formula  space group  method  result  measured
MnCoSb (manganese cobalt antimonide)  R-3m, No. 166  r2SCAN  largest atomic magnetic moment 3.90 μ_B; magnetization 1.00 T; abs(P(EF)) 11 %; E(lowest non-FM order) − E(FM) 59.4 meV per magnetic atom  MnCoSb (Fm-3m superstructure of C1b): saturation moment per atom = 1.27 μB (stoichiometric bulk sample)
MnCrIr2O5F3  Pmn21  r2SCAN+U  largest atomic magnetic moment 4.24 μ_B; magnetization 0.00 T; abs(P(EF)) 0.0 %; E(lowest non-FM order) − E(FM) -5 meV per magnetic atom  -
Zr6Ta3Mo2C9 (zirconium tantalum molybdenum carbide)  I4/mmm, No. 139  r2SCAN  largest atomic magnetic moment 0.96 μ_B; magnetization 0.00 T; abs(P(EF)) 0.0 %; E(lowest non-FM order) − E(FM) -109 meV per magnetic atom  -
FeAsTe  P21/c  r2SCAN  largest atomic magnetic moment 0.97 μ_B; magnetization 0.00 T; E(lowest non-FM order) − E(FM) -33 meV per magnetic atom  -